Crystal, Symmetry, Case, Functional, Remark, Result
L12 Al3Sc, Pm-3m, Ti on Al's site, r2SCAN, not checked against measurements, slope of the formation energy with tensile strain under uniaxial stress along [100] (maximum over orientations) -8 meV/%
InGaZnO₄ quenched into the amorphous state at 3 K ps⁻¹, -, "O atom (bonded to 1 Ga and 2 Zn at 1.83 to 1.95 Å) (the lower in coupling of 2 such), defect-free, quenched sample 2", LAK on r²SCAN geometries, such values missed their lab check; a learned potential made the glass, quadrupole coupling C_Q of ¹⁷O 4.36 MHz
polar orthorhombic (Pca21) ZrO2 with Mg on 3.12% of the cation sites and compensating vacancies on 1.56% of the O sites, -, "(111) film at 0% biaxial strain, one quasi-random Zr31MgO63 cell, uniform polarization reversal through the tetragonal structure", r2SCAN, not checked against measurements, "switching barrier 31.2 meV per formula unit; energy of the reversed state relative to the start, with the dopants left in place 8.1 meV per formula unit; spontaneous polarization (half the charge switched along c) 47.2 μC/cm²"
"AlMe2Cl adsorbed on Ge(110), with one H on each top Ge atom", -, "coverage 0.74 per nm², intact", rev-vdW-DF2//r²SCAN+rVV10, not checked against measurements, adsorption energy (against half a free [AlMe2Cl]2 molecule) 0.13 eV
reaction NbOBr₂(g) + e⁻ → NbBr₂⁺(g) + O(g) + 2e⁻, -, -, CCSD(T)//ωB97X-D3(BJ), not checked against measurements; some of this molecule's thresholds have a large triples correction, thermochemical threshold energy at 0 K 15.44 eV
OSiO on the Al/Rh-terminated (110) surface of RhAl, -, -, rev-vdW-DF2, -, net Bader charge on the adsorbate -1.01 e; work function change on adsorption (one adsorbate per 1.01 nm²) 0.45 eV; highest harmonic wavenumber of the adsorbate 1000 cm-1
transition state for O penetration into the Al-terminated Al₃Ti(110) surface, -, "the most weakly bound atom of an adsorbed layer of 10.0 O atoms/nm² (7 per cell), with the others left on the surface, between its most stable site on the surface and that up to 2.15 Å deep", rev-vdW-DF2, "the layer reconstructs the surface, and other reconstructions may be lower; rough, as the saddle is mainly a motion of other atoms", vibrational frequency of O in the fixed host (lower of two modes across the path) 459 cm⁻¹; vibrational frequency of O in the fixed host (higher of two modes across the path) 485 cm⁻¹
bare RuAl(110), -, "O atom (in C8H10O2Ru; bonded to C, and to Ru of the surface; one of 2 alike) of reacted tricarbonyl(2,3-dimethylbutadiene)ruthenium (split into C8H10O2Ru (on Al and Ru) and CO (on Ru)), coverage 1.00 per nm²", r²SCAN+rVV10, other products may be lower, bond length O-C 1.24 Å; bond length O-Ru (to the surface) 2.19 Å; height above the adsorbate-free surface's top heavy atom 2.2 Å
Al + Sn system (two neutral atoms in free space), -, "lowest electronic state found, relative to the separate atoms", scalar-relativistic LDA, not checked against measurements, interaction energy (1.2 Å apart) 44.62 eV; interaction energy (1.3 Å apart) 29.77 eV; interaction energy (1.4 Å apart) 19.89 eV; interaction energy (1.5 Å apart) 13.07 eV; interaction energy (1.6 Å apart) 8.257 eV; interaction energy (1.8 Å apart) 2.403 eV
single Pd atom on freestanding pristine monolayer InSe, -, "where it lands, in a periodic sheet of 64 atoms", r²SCAN+rVV10, -, highest filled level relative to the vacuum (on the atom's side) -6.05 eV; lowest empty level relative to the vacuum (on the atom's side) -4.27 eV
V_O in a-In-Ga-Zn-O (In:Ga:Zn = 3:1:1), -, 168-atom sample no. 3, DD-PBE0 + transition-state theory with r²SCAN prefactors, a learned potential made the glass; not checked against measurements; the highest saddle's energy is only estimated, "log10 of the defect's diffusivity in cm²/s (at 100 °C, Fermi level at the conduction band minimum, with trapping at charge 0) -22.1; log10 of the defect's diffusivity in cm²/s (at 200 °C, Fermi level at the conduction band minimum, with trapping at charge 0) -17.3; log10 of the defect's diffusivity in cm²/s (at 300 °C, Fermi level at the conduction band minimum, with trapping at charge 0) -14.3; log10 of the defect's diffusivity in cm²/s (at 400 °C, Fermi level at the conduction band minimum, with trapping at charge 0) -12.2"
amorphous InGaO_x (In/Ga = 3/1), -, "In atom (with a share of the trapped electrons; neighbours O at 2.16, 2.26, 2.29 and 2.44 Å; nearest metal Ga at 2.71 Å; 1.89 Å from the defect) at an O vacancy (charge 0; the missing O was bonded to 1 In and 2 Ga; nearest metals Ga at 1.5 Å, In at 1.9 Å, Ga at 2.4 Å, Ga at 2.7 Å and Ga at 3.5 Å)", LAK ΔSCF on r²SCAN geometries, not checked against measurements; a learned potential made the glass, core-level In 3d binding-energy shift (relative to its element's mean in the defect-free film) -0.25 eV
amorphous Al2O3 with 7.2 OH per nm², -, "reaction O-H* + MoCl5 → O-MoCl4* + HCl at a full inhibitor layer of acetic acid (bound by AcOH + OH* → C2H3O2* + H2O; 5.4 per nm²), less one molecule per cell,, 1.11 nm² cell, gas at 10 Pa", transition-state theory on optB88-vdW//r²SCAN+rVV10, "not checked against measurements; a surface atom is drawn up, over an unknown barrier; from a constrained structure, not a true saddle; one patch of a glass that a learned potential made; the reference layer relaxed to a lower form; the slab has a lower form; the top may be a constrained point on the way into the layer; with estimated vibrations", "log10 of the net rate per site in s⁻¹, ignoring competing reactions (250 °C) -14.5; log10 of the net rate per site in s⁻¹, ignoring competing reactions (400 °C) -11.8; log10 of the net rate per site in s⁻¹, ignoring competing reactions (550 °C) -10.1"
the gas-phase dissociative electron attachment e⁻ + SnS → Sn + S⁻, -, -, r²SCAN-D4//ωB97X-D3(BJ), not checked against measurements; an atom's spin-orbit lowering may be too small, thermochemical threshold energy at 0 K 2.79 eV
bare AlN(10-10), -, "surface Al atom (bonded to 3 N, and to C of the adsorbate; 0.1 Å below the adsorbate-free surface's top heavy atom) beside reacted SiMe4 (split into C3H9Si (on Al and N) and CH3 (on Al)), coverage 1.08 per nm²", HSE06 ΔSCF on r²SCAN+rVV10 geometries, "its lab check passed, but had no case like this; other products may be lower", core-level Al 2p3/2 binding-energy shift (relative to the substrate's own line) 0.75 eV
α-cristobalite SiO2(101) with 4.9 single silanols per nm², -, "reaction O-H* + Zr(NMe2)4 → O-Zr(NMe2)3* + HNMe2 (first ligand exchange), 1.63 nm² cell", r²SCAN+rVV10, -, zero-point correction to the adsorption energy before reaction 0.03 eV; zero-point correction to the reaction energy (from the separated reactants to the separated products) 0.03 eV